Relaxed structures from a DFT study of Au on Ge's site at the 90° Shockley partial in Ge (Fd-3m)

They can include metastable forms and reference structures, such as a clean host or a free molecule. Learned potentials proposed many of the starting structures, and made any amorphous part.

The defect in the dipole's cell (AuGe575), relaxed in r2SCAN:
576
Lattice="19.6782 -19.7375 0.0104 21.9969 19.7375 -0.0297 0 0 16.0607" pbc="T T T"
Ge 20.504 -16.856 0.011
Ge 22.787 -16.022 0.011
Ge 15.742 -13.553 0.006
Ge 22.693 -13.562 0.007
Ge 18.059 -12.732 0.008
Ge 24.974 -12.699 0.004
Ge 11.012 -10.291 0.01
Ge 18.023 -10.264 0.006
Ge 24.943 -10.257 0.001
Ge 20.343 -9.449 0.004
Ge 20.371 -6.985 0.006
Ge 15.73 -6.155 0
Ge 22.695 -6.166 0.002
Ge 29.57 -6.216 0.006
Ge 8.611 -6.146 0.006
Ge 29.591 -3.78 0.017
Ge 15.832 -3.686 0.001
Ge 22.799 -3.702 0.003
Ge 3.825 -2.881 0.019
Ge 18.203 -2.877 0.001
Ge 25.129 -2.883 -0.004
Ge 18.524 -0.423 0.009
Ge 1.124 0.413 0.03
Ge 20.86 0.416 -0.008
Ge 28.283 2.764 -0.012
Ge 7.675 2.916 -0.006
Ge 21.165 2.869 0.003
Ge 35.543 2.852 -0.01
Ge 14.362 3.02 0.016
Ge 23.517 3.692 0.005
Ge 37.844 3.717 -0.022
Ge 16.664 3.768 0.003
Ge 30.678 6.055 0.017
Ge 16.724 6.206 0.007
Ge 23.622 6.156 0
Ge 33.012 6.944 -0.015
Ge 19.03 7.008 -0.001
Ge 25.968 6.958 0.006
Ge 25.99 9.431 -0.003
Ge 12.157 9.461 -0.013
Ge 19.047 9.459 0.002
Ge 14.452 10.272 0.024
Ge 21.352 10.28 -0.007
Ge 28.321 10.254 0.008
Ge 21.311 12.741 -0.01
Ge 28.29 12.733 -0.007
Ge 16.704 13.526 -0.014
Ge 23.618 13.56 -0.012
Ge 23.516 16.023 -0.015
Ge 18.87 16.839 -0.017
Ge 31.869 -2.922 0.124
Ge 3.49 -0.415 0.081
Ge 7.949 0.447 0.07
Ge 30.713 3.54 0.102
Ge 14.414 12.711 0.06
Ge 13.925 0.642 0.274
Ge 32.323 -0.512 0.501
Ge 11.605 0.649 1.304
Ge 34.655 -0.583 1.709
Ge 11.045 3.002 1.841
Ge 12.196 -6.083 1.941
Ge 12.231 -3.578 1.874
Ge 24.349 0.394 1.941
Ge 8.718 7.067 1.938
Ge 17.044 -16.85 2.015
Ge 19.34 -16.018 2.02
Ge 19.231 -13.56 2.015
Ge 26.125 -13.528 1.998
Ge 14.534 -12.756 2.014
Ge 21.533 -12.74 2.013
Ge 14.519 -10.271 2.007
Ge 21.494 -10.283 2.01
Ge 28.375 -10.247 1.982
Ge 23.795 -9.458 2.011
Ge 30.689 -9.49 2.003
Ge 9.842 -9.438 2.021
Ge 16.851 -9.447 2.016
Ge 30.673 -7.07 2.012
Ge 16.879 -6.971 2.02
Ge 23.814 -7.011 2.011
Ge 9.843 -6.929 2.009
Ge 19.221 -6.163 2.015
Ge 26.119 -6.209 2.003
Ge 26.183 -3.771 2.006
Ge 5.03 -3.692 2.031
Ge 19.327 -3.696 2.021
Ge 28.487 -3.028 2.041
Ge 35.161 -2.968 1.997
Ge 21.674 -2.875 2.009
Ge 7.353 -2.829 2.041
Ge 14.675 -2.815 1.986
Ge 28.918 -0.643 2.001
Ge 21.974 -0.419 1.992
Ge 17.492 0.424 2.038
Ge 39.349 0.42 1.982
Ge 24.684 2.848 1.996
Ge 4.266 2.885 2.012
Ge 17.724 2.883 2.015
Ge 27.09 3.613 1.995
Ge 34.259 3.624 1.99
Ge 20.048 3.703 2.01
Ge 6.512 3.767 1.979
Ge 13.276 3.898 1.996
Ge 27.151 6.103 1.997
Ge 34.205 6.114 1.987
Ge 20.152 6.163 2.007
Ge 13.301 6.304 2.01
Ge 29.513 6.906 2.033
Ge 15.61 7.042 2.013
Ge 22.474 6.989 2.004
Ge 29.515 9.414 2.009
Ge 15.607 9.473 2.023
Ge 22.503 9.453 2.003
Ge 17.901 10.288 2.006
Ge 24.827 10.271 2
Ge 17.853 12.737 2.003
Ge 24.795 12.741 1.998
Ge 20.145 13.559 1.997
Ge 27.116 13.575 2
Ge 20.035 16.013 1.987
Ge 22.32 16.846 1.988
Ge 22.002 19.31 1.997
Ge 32.942 -6.221 2.092
Ge 15.178 -0.384 2.084
Ge 4.668 0.432 2.086
Ge 31.943 2.669 2.114
Ge 32.884 -3.779 2.162
Ge 7.082 -0.358 2.195
Au 31.153 0.325 2.47
Ge 11.741 -0.357 3.607
Ge 35.71 0.366 3.807
Ge 11.127 -2.766 3.908
Ge 38.137 -0.429 3.924
Ge 27.72 0.314 3.922
Ge 9.891 3.853 3.862
Ge 9.875 6.277 3.922
Ge 20.512 -16.852 4.027
Ge 22.793 -16.014 4.029
Ge 15.733 -13.576 4.018
Ge 22.69 -13.561 4.021
Ge 18.051 -12.748 4.022
Ge 24.979 -12.732 4.016
Ge 11.01 -10.301 4.025
Ge 18.021 -10.28 4.019
Ge 24.937 -10.287 4.015
Ge 20.341 -9.462 4.018
Ge 27.232 -9.468 4
Ge 13.337 -9.424 4.006
Ge 20.371 -6.998 4.018
Ge 27.232 -7.04 4.014
Ge 13.35 -6.921 3.984
Ge 29.545 -6.304 4.025
Ge 22.689 -6.172 4.016
Ge 8.681 -6.059 4.028
Ge 15.711 -6.128 4.025
Ge 29.564 -3.901 4.043
Ge 22.793 -3.713 4.015
Ge 36.296 -3.744 4.023
Ge 15.786 -3.646 4.034
Ge 8.668 -3.537 4.021
Ge 3.795 -2.89 4.027
Ge 18.18 -2.862 4.029
Ge 25.112 -2.894 4.011
Ge 3.469 -0.425 4.033
Ge 25.377 -0.438 3.976
Ge 1.141 0.421 4.006
Ge 20.875 0.414 4.032
Ge 28.229 2.758 4.018
Ge 35.505 2.846 3.976
Ge 14.298 2.909 3.981
Ge 21.176 2.87 4.013
Ge 7.624 3.015 4.013
Ge 16.61 3.714 4.017
Ge 23.53 3.689 3.999
Ge 37.823 3.69 3.992
Ge 16.702 6.17 4.018
Ge 23.634 6.159 4.004
Ge 33.004 6.93 4.003
Ge 19.013 6.985 4.011
Ge 25.982 6.964 3.996
Ge 12.163 7.072 4.014
Ge 19.036 9.44 4.008
Ge 26.009 9.448 4
Ge 12.151 9.492 4.02
Ge 14.458 10.267 4.032
Ge 21.342 10.269 4.009
Ge 28.346 10.285 4.007
Ge 21.301 12.729 4.004
Ge 28.338 12.784 4.001
Ge 16.701 13.545 4.014
Ge 23.607 13.549 4.001
Ge 23.495 16.009 3.994
Ge 18.875 16.856 3.988
Ge 18.502 -0.407 4.086
Ge 14.036 0.446 4.063
Ge 30.688 3.517 4.079
Ge 30.663 6.043 4.065
Ge 14.427 12.696 4.058
Ge 31.755 -2.897 4.201
Ge 8.05 0.626 4.298
Ge 31.103 -0.539 4.813
Ge 10.36 0.638 5.341
Ge 28.847 -0.671 5.836
Ge 34.85 -0.44 5.942
Ge 39.333 0.408 5.931
Ge 10.927 2.98 5.87
Ge 17.023 -16.862 6.031
Ge 19.325 -16.031 6.036
Ge 19.224 -13.569 6.033
Ge 26.124 -13.514 6.038
Ge 14.553 -12.74 6.024
Ge 21.528 -12.747 6.031
Ge 14.526 -10.261 6.011
Ge 21.487 -10.289 6.029
Ge 28.384 -10.262 6.002
Ge 23.79 -9.467 6.022
Ge 30.686 -9.466 6.039
Ge 9.838 -9.445 6.032
Ge 16.858 -9.446 6.024
Ge 16.887 -6.976 6.022
Ge 23.804 -7.02 6.026
Ge 30.678 -7.047 6.049
Ge 9.841 -6.94 6.032
Ge 19.227 -6.167 6.024
Ge 26.106 -6.22 6.02
Ge 12.189 -6.09 6.008
Ge 26.155 -3.788 6.027
Ge 5.012 -3.714 6.023
Ge 19.336 -3.704 6.025
Ge 12.217 -3.587 5.984
Ge 28.45 -3.049 6.023
Ge 21.682 -2.876 6.023
Ge 35.148 -2.908 6.022
Ge 7.315 -2.825 6.016
Ge 21.989 -0.423 6.03
Ge 24.327 0.411 6.001
Ge 4.272 2.897 6.026
Ge 17.711 2.876 6.027
Ge 24.658 2.864 6.014
Ge 13.237 3.743 5.997
Ge 20.045 3.696 6.017
Ge 27.044 3.654 5.993
Ge 34.313 3.668 6.018
Ge 6.523 3.789 6.041
Ge 27.129 6.132 6.011
Ge 34.232 6.143 6.007
Ge 13.271 6.189 6.005
Ge 20.15 6.16 6.018
Ge 29.481 6.948 6.034
Ge 8.734 7.044 5.957
Ge 15.575 6.998 6.024
Ge 22.477 6.978 6.012
Ge 15.589 9.443 6.035
Ge 22.503 9.443 6.013
Ge 29.501 9.44 6.022
Ge 17.893 10.256 6.014
Ge 24.827 10.257 6.009
Ge 17.857 12.703 6.005
Ge 24.789 12.727 6.006
Ge 20.142 13.558 6.008
Ge 27.107 13.556 6.006
Ge 20.041 16.018 5.999
Ge 22.328 16.849 6.002
Ge 22.024 19.318 5.975
Ge 32.968 -6.247 6.08
Ge 32.924 -3.82 6.123
Ge 14.629 -2.814 6.066
Ge 6.803 -0.386 6.125
Ge 4.5 0.428 6.063
Ge 17.321 0.43 6.095
Ge 31.996 2.79 6.129
Ge 14.895 -0.346 6.202
Ge 32.578 0.378 6.486
Ge 10.227 -0.391 7.62
Ge 10.848 -2.803 7.915
Ge 27.888 0.339 7.887
Ge 36.022 0.376 7.912
Ge 9.893 3.839 7.911
Ge 20.509 -16.856 8.042
Ge 22.791 -16.021 8.042
Ge 15.734 -13.565 8.037
Ge 22.696 -13.561 8.038
Ge 18.052 -12.739 8.041
Ge 24.976 -12.697 8.036
Ge 11.006 -10.299 8.042
Ge 18.018 -10.27 8.037
Ge 24.946 -10.253 8.033
Ge 13.342 -9.455 8.021
Ge 20.339 -9.452 8.036
Ge 27.249 -9.436 8.009
Ge 13.373 -6.966 7.999
Ge 20.368 -6.988 8.038
Ge 27.265 -6.996 8.025
Ge 15.727 -6.159 8.031
Ge 22.691 -6.166 8.034
Ge 29.574 -6.196 8.05
Ge 8.61 -6.145 8.036
Ge 36.309 -3.788 8.001
Ge 8.524 -3.669 8.026
Ge 15.829 -3.688 8.033
Ge 22.793 -3.703 8.038
Ge 3.824 -2.882 8.046
Ge 18.201 -2.878 8.032
Ge 25.121 -2.882 8.03
Ge 18.524 -0.424 8.039
Ge 25.485 -0.433 7.974
Ge 38.329 -0.432 7.978
Ge 20.86 0.416 8.018
Ge 28.209 2.804 7.989
Ge 35.523 2.818 8.024
Ge 7.676 2.915 8.024
Ge 21.165 2.87 8.029
Ge 14.364 3.019 8.045
Ge 23.516 3.693 8.023
Ge 37.826 3.704 8.02
Ge 16.666 3.769 8.032
Ge 30.648 6.083 8.037
Ge 16.725 6.208 8.033
Ge 23.62 6.157 8.025
Ge 9.868 6.26 7.965
Ge 32.998 6.931 8.013
Ge 12.168 7.034 8.009
Ge 19.032 7.008 8.026
Ge 25.966 6.957 8.023
Ge 25.988 9.431 8.023
Ge 12.16 9.454 8.017
Ge 19.047 9.459 8.026
Ge 14.457 10.261 8.047
Ge 21.354 10.278 8.02
Ge 28.319 10.254 8.032
Ge 21.311 12.739 8.016
Ge 28.288 12.734 8.021
Ge 16.715 13.514 8.01
Ge 23.619 13.558 8.015
Ge 23.515 16.021 8.011
Ge 18.886 16.836 8.009
Ge 29.605 -3.752 8.059
Ge 3.492 -0.417 8.106
Ge 1.127 0.412 8.052
Ge 7.948 0.446 8.101
Ge 30.625 3.581 8.055
Ge 14.426 12.696 8.076
Ge 31.913 -2.97 8.178
Ge 13.927 0.641 8.304
Ge 32.494 -0.635 8.744
Ge 11.606 0.648 9.333
Ge 34.801 -0.628 9.768
Ge 12.23 -3.577 9.904
Ge 11.047 3 9.871
Ge 17.05 -16.852 10.044
Ge 19.344 -16.016 10.049
Ge 19.235 -13.557 10.044
Ge 26.126 -13.53 10.028
Ge 14.503 -12.796 10.043
Ge 21.538 -12.733 10.042
Ge 14.499 -10.299 10.037
Ge 21.501 -10.274 10.04
Ge 28.377 -10.252 10.012
Ge 16.837 -9.464 10.046
Ge 30.692 -9.499 10.032
Ge 23.804 -9.441 10.041
Ge 30.681 -7.081 10.038
Ge 23.829 -6.989 10.04
Ge 9.841 -6.928 10.039
Ge 19.213 -6.17 10.046
Ge 26.139 -6.173 10.033
Ge 12.194 -6.082 9.971
Ge 26.226 -3.719 10.037
Ge 35.217 -3.021 10.036
Ge 21.665 -2.876 10.042
Ge 14.674 -2.815 10.017
Ge 28.785 -0.458 9.997
Ge 21.957 -0.419 10.03
Ge 24.324 0.404 9.983
Ge 39.375 0.42 10.003
Ge 4.268 2.884 10.042
Ge 17.727 2.885 10.046
Ge 24.664 2.857 10.028
Ge 34.173 3.526 10.021
Ge 27.06 3.638 10.024
Ge 20.053 3.704 10.041
Ge 6.513 3.765 10.009
Ge 13.277 3.895 10.026
Ge 27.134 6.121 10.029
Ge 34.159 6.05 10.017
Ge 20.153 6.164 10.037
Ge 13.304 6.3 10.04
Ge 15.612 7.039 10.042
Ge 22.477 6.986 10.035
Ge 8.719 7.064 9.967
Ge 29.507 9.425 10.04
Ge 22.503 9.452 10.033
Ge 17.905 10.283 10.036
Ge 24.827 10.266 10.031
Ge 17.861 12.728 10.032
Ge 24.794 12.738 10.029
Ge 20.151 13.554 10.027
Ge 27.114 13.573 10.03
Ge 20.043 16.007 10.016
Ge 22.326 16.843 10.018
Ge 22.018 19.308 10.023
Ge 9.838 -9.437 10.051
Ge 16.87 -6.983 10.051
Ge 32.967 -6.279 10.125
Ge 5.027 -3.693 10.062
Ge 19.319 -3.701 10.052
Ge 28.538 -2.921 10.072
Ge 7.35 -2.83 10.071
Ge 15.18 -0.384 10.116
Ge 4.664 0.43 10.116
Ge 17.495 0.426 10.07
Ge 31.706 2.763 10.133
Ge 29.494 6.923 10.061
Ge 15.611 9.468 10.052
Ge 32.947 -3.857 10.178
Ge 7.079 -0.359 10.225
Ge 31.074 0.357 10.429
Ge 11.741 -0.357 11.636
Ge 35.798 0.362 11.842
Ge 11.126 -2.765 11.938
Ge 9.891 3.851 11.892
Ge 15.731 -13.58 12.045
Ge 18.05 -12.749 12.048
Ge 24.979 -12.732 12.045
Ge 18.021 -10.281 12.048
Ge 24.938 -10.287 12.043
Ge 20.341 -9.46 12.047
Ge 27.231 -9.47 12.026
Ge 13.333 -9.428 12.035
Ge 20.372 -6.996 12.047
Ge 27.229 -7.042 12.038
Ge 13.348 -6.923 12.013
Ge 29.54 -6.313 12.04
Ge 22.691 -6.167 12.045
Ge 22.795 -3.708 12.043
Ge 25.116 -2.886 12.039
Ge 25.352 -0.428 12.024
Ge 38.193 -0.433 11.956
Ge 1.14 0.42 12.041
Ge 27.671 0.37 11.991
Ge 35.497 2.83 12
Ge 14.299 2.909 12.012
Ge 7.625 3.013 12.043
Ge 16.611 3.715 12.048
Ge 23.532 3.69 12.044
Ge 37.817 3.689 12.01
Ge 23.632 6.16 12.041
Ge 9.876 6.274 11.951
Ge 33.001 6.926 12.035
Ge 19.014 6.985 12.044
Ge 25.981 6.963 12.042
Ge 12.165 7.066 12.043
Ge 19.036 9.44 12.042
Ge 26.007 9.447 12.038
Ge 12.155 9.484 12.049
Ge 21.342 10.267 12.042
Ge 28.344 10.287 12.044
Ge 21.302 12.728 12.038
Ge 28.336 12.786 12.034
Ge 23.607 13.547 12.034
Ge 23.495 16.008 12.028
Ge 18.894 16.847 12.025
Ge 20.516 -16.852 12.056
Ge 22.796 -16.013 12.058
Ge 22.691 -13.561 12.05
Ge 11.006 -10.303 12.053
Ge 8.68 -6.057 12.058
Ge 15.709 -6.13 12.055
Ge 29.559 -3.908 12.054
Ge 36.325 -3.771 12.07
Ge 15.784 -3.647 12.064
Ge 8.666 -3.536 12.051
Ge 3.794 -2.891 12.06
Ge 18.176 -2.862 12.06
Ge 3.468 -0.426 12.066
Ge 18.5 -0.407 12.121
Ge 14.036 0.447 12.094
Ge 20.874 0.415 12.074
Ge 28.175 2.805 12.071
Ge 21.177 2.872 12.05
Ge 30.646 6.086 12.102
Ge 16.702 6.171 12.051
Ge 14.466 10.249 12.069
Ge 14.444 12.672 12.102
Ge 16.716 13.524 12.052
Ge 31.789 -3.01 12.194
Ge 30.614 3.587 12.166
Ge 8.048 0.624 12.329
Ge 31.215 -0.659 12.701
Ge 10.359 0.638 13.371
Ge 28.925 -0.656 13.803
Ge 34.914 -0.441 13.949
Ge 10.925 2.979 13.901
Ge 14.528 -10.257 14.04
Ge 28.384 -10.263 14.029
Ge 26.115 -6.21 14.045
Ge 12.189 -6.09 14.037
Ge 26.171 -3.773 14.049
Ge 12.217 -3.587 14.013
Ge 28.474 -3.036 14.036
Ge 35.148 -2.914 14.046
Ge 7.314 -2.825 14.048
Ge 39.336 0.41 13.98
Ge 13.236 3.742 14.028
Ge 34.324 3.678 14.042
Ge 13.27 6.189 14.038
Ge 34.238 6.152 14.037
Ge 8.734 7.043 13.985
Ge 22.476 6.979 14.049
Ge 22.502 9.444 14.047
Ge 24.826 10.257 14.046
Ge 24.789 12.727 14.039
Ge 20.142 13.557 14.044
Ge 27.107 13.557 14.04
Ge 20.043 16.018 14.041
Ge 22.33 16.848 14.039
Ge 22.026 19.318 14.016
Ge 17.026 -16.859 14.052
Ge 19.328 -16.029 14.059
Ge 19.225 -13.566 14.06
Ge 26.124 -13.514 14.067
Ge 14.559 -12.734 14.051
Ge 21.53 -12.744 14.059
Ge 21.49 -10.285 14.057
Ge 23.793 -9.461 14.05
Ge 30.687 -9.47 14.062
Ge 9.838 -9.443 14.063
Ge 16.86 -9.444 14.052
Ge 30.678 -7.052 14.067
Ge 16.888 -6.974 14.051
Ge 23.811 -7.012 14.053
Ge 9.841 -6.938 14.061
Ge 32.971 -6.255 14.112
Ge 19.228 -6.166 14.053
Ge 5.012 -3.713 14.056
Ge 19.338 -3.702 14.054
Ge 21.683 -2.874 14.053
Ge 14.628 -2.813 14.097
Ge 21.997 -0.422 14.072
Ge 4.497 0.428 14.097
Ge 17.318 0.431 14.128
Ge 24.34 0.41 14.065
Ge 31.998 2.826 14.144
Ge 4.271 2.897 14.056
Ge 17.711 2.877 14.06
Ge 24.664 2.863 14.064
Ge 20.044 3.697 14.052
Ge 27.051 3.651 14.085
Ge 6.523 3.788 14.071
Ge 27.131 6.13 14.063
Ge 20.149 6.161 14.052
Ge 29.483 6.947 14.093
Ge 15.576 6.996 14.06
Ge 15.59 9.439 14.078
Ge 29.503 9.44 14.061
Ge 17.894 10.253 14.052
Ge 17.859 12.699 14.051
Ge 32.923 -3.83 14.17
Ge 6.801 -0.387 14.158
Ge 14.893 -0.345 14.233
Ge 32.641 0.419 14.315
Ge 10.228 -0.391 15.65
Ge 10.849 -2.804 15.946
Ge 9.893 3.84 15.942
Ge 27.245 -9.441 16.036
Ge 13.376 -6.961 16.027
Ge 36.286 -3.771 16.045
Ge 25.56 -0.442 16.01
Ge 38.3 -0.43 16.02
Ge 28.025 0.281 15.961
Ge 35.986 0.396 15.968
Ge 9.867 6.263 15.996
Ge 12.166 7.039 16.04
Ge 13.348 -9.448 16.051
Ge 27.259 -7.004 16.052
Ge 8.525 -3.67 16.057
